DFT results

baylissite (K2Mg(CO3)2·4H2O)
functional: r²SCAN+rVV10
hole effective mass along the b axis: 32 m0
hole mass along an axis tilted 17° from [101]: 43 m0

monoclinic C5H5ClCuN2O3 (space group C2/c)
functional: r²SCAN+rVV10
hole effective mass along the b axis: 10 m0
valence-band hole effective mass at an angle of 2° to the reciprocal axis c*: 26 m0